| compound | symmetry | case | functional | result |
|---|---|---|---|---|
| SnSi₂O₆ | C2 | -0.5% axial strain in the [100] direction | MACE-MPA-0 (machine-learned potential) | energy difference ΔE with respect to the unstrained lattice 0.057 meV atom⁻¹; tension-positive uniaxial stress -0.244 GPa |
| HfZrGe₂O₈ | I4̄ | -4.5% axial strain in the [001] direction | MACE-MPA-0 (machine-learned potential) | energy difference ΔE with respect to the unstrained lattice 17.69 meV atom⁻¹; tension-positive uniaxial stress -12.18 GPa |
| chalcopyrite AgAlTe₂ | - | +1.5% axial strain in the [100] direction | PET-OMAD-S (machine-learned potential) | energy difference ΔE with respect to the unstrained lattice 0.632 meV atom⁻¹; tension-positive uniaxial stress 0.444 GPa |
| Hg₆ZnSeTe₆ | R3m | +1% equibiaxial strain in (0001) | PET-OMAD-S (machine-learned potential) | energy difference ΔE with respect to the unstrained lattice 1.512 meV atom⁻¹; average in-plane stress (σ_xx + σ_yy)/2 (tensile > 0) 0.730 GPa |
| GaB₃N₂P₂ | Imm2 | (010)-plane biaxial strain: +1.6%, cell clamped out of plane | PBE+D3(BJ) | energy difference ΔE with respect to the unstrained lattice 7.060 meV atom⁻¹; average in-plane stress (σ_xx + σ_yy)/2 (tensile > 0) 4.739 GPa |
| NbPO₅ | P4/nmm | -1% equibiaxial strain in (001) | PET-OMat-S (machine-learned potential) | energy difference ΔE with respect to the unstrained lattice 2.223 meV atom⁻¹; average in-plane stress (σ_xx + σ_yy)/2 (tensile > 0) -2.805 GPa |
| InGaCl₂Br₂ | C2/m | -1% equibiaxial strain in (100) | rev-vdW-DF2 | energy difference ΔE with respect to the unstrained lattice 0.994 meV atom⁻¹; average in-plane stress (σ_xx + σ_yy)/2 (tensile > 0) -0.540 GPa |
| BaPbSn2O6 | P4/mmm | -0.8% uniaxial strain along [110] | MACE-MPA-0 (machine-learned potential) | energy difference ΔE with respect to the unstrained lattice 0.585 meV atom⁻¹; tension-positive uniaxial stress -1.640 GPa |